## gaseous NiMe2(cod), name: (1,5-cyclooctadiene)dimethylnickel
ωB97X-D3(BJ) results
stockholder (Hirshfeld) charge on Ni: 0.08 e
Hirshfeld group charge of each methyl ligand: -0.16 e
Hirshfeld charge on the 1,5-cyclooctadiene ligand: 0.25 e